Simulation summary

r²SCAN run on Al2O3 with a crystalline Zr3AlN4 metal gate (remark: a learned potential made the glass) finished: work function Φ of the detached electrode = 4.645 eV, ideal work of separation with unrelaxed surfaces = 1.986 J/m²
r2SCAN+rVV10 run on NiAl(110)/ZrO2-ended cubic perovskite-structured BaZrO3(001) interface finished: separation between the metal and substrate slabs = 2.20 Å
r²SCAN run on amorphous SiO2/largely crystalline HfO2 with an oxide layer of 75% Ac and 25% Sr (remark: a learned potential made the glass) finished: threshold voltage shift = -0.721 V, increase in total thickness (Δd) = 3.143 Å, per-cation energy referenced to the corresponding crystalline oxide = -0.773 eV
r2SCAN+rVV10 with HSE06 band edges run on CaSe(100)/GaBO3(10-11) interface finished: VBM of CaSe relative to GaBO3 = 3.27 eV, CBM of CaSe relative to GaBO3 = -0.19 eV
r2SCAN with hybrid band edges run on Si0.8Ga0.2O1.38N0.35/Ga2AsSb gate stack (remark: a learned potential made the glass; this method failed its lab check) finished: electron injection barrier = 2.849 eV, hole injection barrier = 3.535 eV
r2SCAN+rVV10 with HSE06 band edges run on Bi12GeO20(100)/TeO3(01-12) interface finished: VBM of Bi12GeO20 relative to TeO3 = 2.51 eV
r2SCAN+rVV10 run on Fe(110)–ML WS2 interface finished: work of separation without relaxation = 1.330 J/m², sheet-to-surface distance = 2.186 Å, work function Φ of the contact = 4.978 eV, vacuum-level shift ΔE_vac upon sheet adsorption = -0.396 eV
r2SCAN with HSE06 band edges run on Si(111) with a NiSi2 overlayer, with Mo segregation (remark: this method failed its lab check) finished: n-type Schottky barrier = 0.62 eV, p-type Schottky barrier = 0.50 eV
r2SCAN+rVV10 run on tetragonal PbTiO3(210) with a SnS(100) overlayer finished: ideal work of separation (W_sep) = 0.64 J/m², shortest film–substrate distance = 2.65 Å, interfacial dipole energy = -0.34 eV
HSE06 with spin–orbit coupling run on In0.1875Ga0.8125P/In0.3125Ga0.6875P on In0.4375Al0.5625P(001) finished: CBM of In0.3125Ga0.6875P relative to In0.1875Ga0.8125P = 0.068 eV, VBM of In0.1875Ga0.8125P relative to In0.3125Ga0.6875P = 0.041 eV, calculated band gap of In0.1875Ga0.8125P = 1.859 eV, calculated band gap of In0.3125Ga0.6875P = 1.968 eV
HSE06 run on Ge_Si substitutional impurity at the TiSi(010)∥Si(110) interface, incorporated dose: 1.59x10^14 at/cm2 (remark: an idealized interface; the same calculation in r2SCAN failed its lab check) finished: n-type Schottky barrier height = 0.42 eV, SBH for holes = 0.73 eV
r2SCAN+rVV10 run on AgGaS2(110)/MgGeP2(110) interface (remark: not checked against measurements) finished: VBM of AgGaS2 relative to MgGeP2 = -0.22 eV, CBM of AgGaS2 relative to MgGeP2 = -0.32 eV
HSE06 run on Zn in place of Ga at the interface of TiN(111) on GaN(10-10), 3.03×10¹⁴ per cm² (remark: a lone dopant may differ; an idealized interface; the same calculation in r2SCAN failed its lab check on Si and Ge) finished: n-type Schottky barrier height = 1.66 eV, SBH for holes = 1.54 eV
r2SCAN+rVV10 with HSE06 band edges run on Pt2Si(112) contact on Ge2Sb2Te5(0001) (remark: this method failed a lab check: a barrier's change between two metals on one substrate) finished: n-type Schottky barrier = 0.10 eV, p-type Schottky barrier = 0.23 eV
r2SCAN+rVV10 run on Ga2AsP(001) [zincblende (100)] with a FePt(001) overlayer finished: shortest film–substrate distance = 2.52 Å, interfacial dipole energy = -0.25 eV
r2SCAN+rVV10 with HSE06 band edges run on P63/mmc NbSe2(0001) on P-3m1 La2O3(0001) (remark: this method failed a lab check: a barrier's change between two metals on one substrate) finished: n-type Schottky barrier = 4.40 eV, p-type Schottky barrier = 0.87 eV